| Formula | Space group | Case | Method | Result |
|---|---|---|---|---|
| YRuSn3 (100) surface | I4mm, tetragonal | 4.7 Å film | r²SCAN | avg. NN distance rNN 2.698 Å |
| InGa4N2As3 (11-20) surface | R3m, rhombohedral | 7.4 Å film | r²SCAN | avg. NN distance rNN 2.170 Å; slab thickness between the outermost nuclei 7.625 Å; closest atom–atom distance 1.844 Å |
| ZrTi2VN4 (11-20) surface | R-3m, rhombohedral | 7.5 Å film | r²SCAN | avg. NN distance rNN 2.015 Å; slab thickness between the outermost nuclei 6.287 Å; closest atom–atom distance 1.898 Å |
| RbMgSbBr6 (11-20) surface | P312, trigonal | 7.1 Å film | HSE | avg. NN distance rNN 2.620 Å; slab thickness between the outermost nuclei 6.276 Å; closest atom–atom distance 2.420 Å |
| Ca2YAu2AgIn3 (010) surface | Amm2, orthorhombic | 6.8 Å film | r²SCAN | avg. NN distance rNN 2.910 Å; slab thickness between the outermost nuclei 5.304 Å; closest atom–atom distance 2.832 Å |
| Mo2CSi (11-20) surface | P-6m2, hexagonal | 8.9 Å film | r²SCAN | avg. NN distance rNN 2.206 Å; slab thickness between the outermost nuclei 7.530 Å; closest atom–atom distance 1.977 Å |
| Ag2GeS3 | Imm2 | (100) surface, 7.6 Å film | HSE | avg. NN distance rNN 2.276 Å; slab thickness between the outermost nuclei 6.482 Å; closest atom–atom distance 2.119 Å |
| ScHfAu4 (110) surface | P4/mmm, tetragonal | 9.9 Å film | r²SCAN | avg. NN distance rNN 2.845 Å; slab thickness between the outermost nuclei 7.633 Å; closest atom–atom distance 2.812 Å |
| NiSn3 (0001) surface | P63/m, hexagonal | 7.9 Å film | r²SCAN | avg. NN distance rNN 2.625 Å; slab thickness between the outermost nuclei 6.040 Å; closest atom–atom distance 2.555 Å |
| MnAl2 | Fddd | (010) surface, 3.9 Å film | GGA-PBEsol | avg. NN distance rNN 2.475 Å; slab thickness between the outermost nuclei 3.363 Å; closest atom–atom distance 2.475 Å |
| Ca3Sn (0001) surface | P63/m, hexagonal | 11.0 Å film | r²SCAN | avg. NN distance rNN 3.229 Å; slab thickness between the outermost nuclei 8.534 Å; closest atom–atom distance 3.201 Å |
| MgY8S4 (101) surface | I4/m, tetragonal | 7.3 Å film | GGA-PBEsol | avg. NN distance rNN 2.669 Å; slab thickness between the outermost nuclei 6.326 Å; closest atom–atom distance 2.593 Å |
| V2Te3 | C2/m, monoclinic | sheet, 1 layer | r2SCAN+D3(BJ) | avg. NN distance rNN 2.661 Å; thickness between the outermost atoms 4.620 Å; lattice constant a 3.321 Å; cell parameter along the b axis 19.60 Å |
| Ba8CuGa2 (001) surface | C2/m, monoclinic | 15.0 Å film | r²SCAN | avg. NN distance rNN 3.399 Å; slab thickness between the outermost nuclei 15.84 Å; closest atom–atom distance 3.282 Å |
| TaVGe (100) surface | P4/nmm, tetragonal | 3.6 Å film | r²SCAN | avg. NN distance rNN 2.557 Å; slab thickness between the outermost nuclei 2.465 Å; closest atom–atom distance 2.452 Å |
| TaRu2 (001) surface | I41/amd, tetragonal | 6.0 Å film | r²SCAN | avg. NN distance rNN 2.670 Å; slab thickness between the outermost nuclei 3.928 Å; closest atom–atom distance 2.641 Å |
| ordered Rb0.4Na0.6Br (010) surface | C2/m, monoclinic | 4.5 Å film | HSE | avg. NN distance rNN 2.931 Å; slab thickness between the outermost nuclei 3.346 Å; closest atom–atom distance 2.806 Å |
| Pd3AgTe (010) surface | P21/m, monoclinic | 4.7 Å film | r²SCAN | avg. NN distance rNN 2.665 Å; slab thickness between the outermost nuclei 2.940 Å; closest atom–atom distance 2.633 Å |
| Fe2NiAs (100) surface | I-4, tetragonal | 9.1 Å film | GGA-PBEsol | avg. NN distance rNN 2.327 Å; slab thickness between the outermost nuclei 9.344 Å; closest atom–atom distance 2.251 Å |
| Ti4MoNi | P4/mmm | (110) surface, 8.7 Å film | r²SCAN | avg. NN distance rNN 2.539 Å; slab thickness between the outermost nuclei 6.682 Å; closest atom–atom distance 2.451 Å |
| Sr2Cu (110) surface | I4/mmm, tetragonal | 8.0 Å film | r²SCAN | avg. NN distance rNN 3.198 Å; slab thickness between the outermost nuclei 5.456 Å; closest atom–atom distance 3.069 Å |
| Ti5Ni7 | P-3m1 | (10-10) surface, 12.4 Å film | r²SCAN | avg. NN distance rNN 2.426 Å; slab thickness between the outermost nuclei 11.21 Å; closest atom–atom distance 2.244 Å |
| Ag3ZnIn3 | P63/mmc | (0001) surface, 4.5 Å film | r²SCAN | avg. NN distance rNN 2.766 Å; slab thickness between the outermost nuclei 2.307 Å; closest atom–atom distance 2.755 Å |
| BaCaCdPAs (010) surface | Cmc21, orthorhombic | 8.6 Å film | r²SCAN | avg. NN distance rNN 2.803 Å; slab thickness between the outermost nuclei 6.621 Å; closest atom–atom distance 2.543 Å |
| ordered Ge0.5Si0.5O2 (010) surface | Pc, monoclinic | 21.2 Å film | r²SCAN | avg. NN distance rNN 1.646 Å; slab thickness between the outermost nuclei 20.67 Å; closest atom–atom distance 1.609 Å |
| YScInN3 (010) surface | Pmmn, orthorhombic | 7.1 Å film | HSE | avg. NN distance rNN 2.284 Å; slab thickness between the outermost nuclei 4.784 Å; closest atom–atom distance 2.165 Å |
| YSc4 (110) surface | I4/mmm, tetragonal | 7.0 Å film | r²SCAN | avg. NN distance rNN 3.136 Å; slab thickness between the outermost nuclei 4.910 Å; closest atom–atom distance 3.041 Å |
| Al5P2AsSb2 | Imm2 | (100) surface, 8.2 Å film | HSE | avg. NN distance rNN 2.422 Å; slab thickness between the outermost nuclei 7.140 Å; closest atom–atom distance 2.320 Å |
| In4AlPAs4 (100) surface | I-4m2, tetragonal | 4.2 Å film | HSE | avg. NN distance rNN 2.510 Å; slab thickness between the outermost nuclei 2.928 Å; closest atom–atom distance 2.393 Å |
| ordered Ta0.5Nb0.5W2 (11-20) surface | P-3m1, trigonal | 4.5 Å film | r²SCAN | avg. NN distance rNN 2.614 Å; slab thickness between the outermost nuclei 2.407 Å; closest atom–atom distance 2.578 Å |
| Ir (311) surface | - | 6.9 Å film | r²SCAN | avg. NN distance rNN 2.594 Å; slab thickness between the outermost nuclei 5.365 Å; closest atom–atom distance 2.590 Å |
| Nb3WMo2 (010) surface | Cm, monoclinic | 9.6 Å film | r²SCAN | avg. NN distance rNN 2.633 Å; slab thickness between the outermost nuclei 8.124 Å; closest atom–atom distance 2.466 Å |